Calculated properties

## WSO2 [P4/mmm]
PET-OMAD-S (machine-learned potential) results
remark: doubtful: the cell and its end members may not have kept one structure
energy of mixing from WO3 and WS3 in the Pm-3m structure: 4.503 meV/atom

## W₂S₅O [#139]
GGA-PBEsol results
remark: doubtful: the cell and its end members may not have kept one structure
energy of mixing from WO3 and WS3 in the Pm-3m structure: 42.22 meV/atom